Simulation summary

| formula | space group | method | computed band gap [eV] |
|---|---|---|---|
| C5H8LiNO4 | P212121 | HSE | 6.3 |
| V<sub>2</sub>NbBa<sub>3</sub>O<sub>9</sub> | Cm | HSE | 2.2 |
| Y<sub>6</sub>SrTe<sub>8</sub> | Fm-3m | HSE | 0.0 |
| CH7NO | Pbca | r²SCAN+rVV10 | 5.6 |
| C<sub>7</sub>H<sub>6</sub>AuCl<sub>3</sub>N<sub>2</sub> | Cc | HSE | 2.6 |
| C7H13BF3N | P21/m | HSE | 8.2 |
| LaTaP<sub>2</sub>O<sub>12</sub>S | Cc | r²SCAN | 3.6 |
| CoBa<sub>2</sub>Br<sub>6</sub> | P2<sub>1</sub>/c | HSE | 3.9 |
| Mn<sub>3</sub>CrP<sub>4</sub> | Pm | HSE | 0.0 |
| KRbSiSe<sub>2</sub>S | C2/m | HSE | 3.5 |
| RhAsO4 | I41md | HSE | 1.5 |
| Rb2InHCl6 | Cm | HSE | 4.8 |
| C<sub>17</sub>H<sub>9</sub>F<sub>4</sub>N | P-1 | r²SCAN+rVV10 | 3.0 |
| Na3Y3(BO3)4 | P63mc | HSE | 4.7 |
| Cu2Br13 | P-1 | HSE | 0.5 |
| Bi<sub>4</sub>Mg<sub>2</sub>Ba<sub>3</sub> | C2/m | HSE | 0.2 |